| crystal | symmetry | case | functional | remark | WF [eV] |
|---|---|---|---|---|---|
| (100) LaPd2As2 surface | No. 139 | 4.3-Å-thick slab | r2SCAN | - | 4.64 |
| WMoS3Te | - | Ta substituting for W in a sheet, 25% Ta | HSE06 | doubtful | 6.05 |
| (11-20) RuNi surface | No. 166 | 5.2-Å-thick slab | r2SCAN | - | 4.57 |
| breithauptite (NiSb) | P63/mmc | (11-20) surface, 3.9 Å film | LDA | - | 4.41 |